Calculated properties

Crystal & Space group & Case & Method & Remark & Highest phonon wavenumber at q = 0 (without LO–TO splitting) [1/cm] \\
\hline
InSnSb & F-43m & on the lattice of InSnBi & LDA & doubtful; without LO-TO splitting & 84 \\
ScRuNiAl & F-43m & - & PBEsol & without LO-TO splitting & 309 \\
Mn2YBiO6 & R3 & on the lattice of Mg2YBiO6 & PBEsol & without LO-TO splitting & 483 \\
N3Ta2Ti2 & I4/mmm & - & PBEsol & without LO-TO splitting & 637 \\